[SevenNet-l3i5 (machine-learned potential)] Rb₂AuBr (space group No. 166): Hill-averaged shear modulus G_H = 3.02 GPa, E_VRH = 8.27 GPa, second-order elastic constant C11 = 14.87 GPa, second-order elastic constant C12 = 7.27 GPa, second-order elastic constant C13 = 9.55 GPa, second-order elastic constant C33 = 11.77 GPa